r2SCAN ΔSCF on r2SCAN+rVV10 geometries gives a surface O atom (bonded to 2 Hf, and to C of the adsorbate; level with the adsorbate-free surface's top heavy atom) beside intact adsorbed acetic acid on clean monoclinic HfO2(001) surface (coverage 0.95 × 10¹⁴ cm⁻²) (remark: its lab check passed, but had no case like this; the surface is metastable, as it has a lower form; at best metastable, as a reacted form is lower; a bond of the surface opens) a core-level O 1s binding energy (from the vacuum level of the adsorbate-free surface, calibrated to one measured line) of 537.35 eV, a core-level O 1s binding-energy shift (relative to the substrate's own line) of 1.30 eV, an initial-state part of the O 1s shift (relative to the substrate's own line) of 0.63 eV and a final-state (screening) part of the O 1s shift (relative to the substrate's own line) of 0.67 eV.
RPBE ΔSCF on r2SCAN+rVV10 geometries gives an O atom (in CO; bonded to C) of reacted COS (split into CO (on Ru) and S (on Ru)) on clean Ru(0001) surface (coverage 0.99 × 10¹⁴ cm⁻²) (remark: its lab check passed, but had no case like this; other products may be lower) a core-level O 1s binding energy (from the Fermi level, calibrated to one measured line) of 531.70 eV.
r2SCAN ΔSCF on r2SCAN+rVV10 geometries gives an O atom (in C2H7InNO; bonded to H and In; accepting an H bond from O, donating an H bond to O) of the adsorbed product of the step O-In(NMe2)2* + H2O → O-In(NMe2)(OH)* + HNMe2 (earlier: In(NMe2)3 monomer binds at O-H and loses NMe2 as HNMe2) on amorphous InGaZnO4 with 6.9 OH per nm² (coverage 0.86 per nm²) (remark: its lab check passed, but had no case like this; one small patch, and a learned potential made the glass; the surface is metastable, as it has a lower form; the product may have lower forms) a core-level O 1s binding energy (from the vacuum level of the adsorbate-free surface, calibrated to one measured line) of 536.30 eV, a core-level O 1s binding-energy shift (relative to the substrate's own line) of 1.75 eV, an initial-state part of the O 1s shift (relative to the substrate's own line) of 0.65 eV and a final-state (screening) part of the O 1s shift (relative to the substrate's own line) of 1.10 eV.
PBEsol ΔSCF on r2SCAN+rVV10 geometries predicts that a surface O atom (bonded to H and Si; donating an H bond to O; 1.2 Å below the adsorbate-free surface's top heavy atom) beside reacted H2O (split into OH (on Si) and H (on O)) on dehydrated amorphous SiO2 with strained, exposed Si sites and 1.4 free OH/nm² (coverage 0.69 × 10¹⁴ cm⁻²) (remark: its lab check passed, but had no case like this; one small patch, and a learned potential made the glass; the surface is metastable, as it has a lower form; other products may be lower) has a core-level O 1s binding energy (from the vacuum level of the adsorbate-free surface, calibrated to one measured line) of 537.92 eV and a core-level O 1s binding-energy shift (relative to the substrate's own line) of -0.26 eV.